Simulation summary

bare ($\bar{1}$11) surface of monoclinic HfO$_{2}$, N atom (bonded to O of the surface) of reacted NF3 (split into NO (with O from the slab, with no bond to the surface) and 3 × F (on Hf)), surface coverage 0.76 nm⁻² / r²SCAN+rVV10 (remark: other products may be lower) / distance from adsorbate N to the bonded surface O atom: 1.10 angstrom / height above the topmost non-hydrogen atom of the adsorbate-free surface: 1.5 angstrom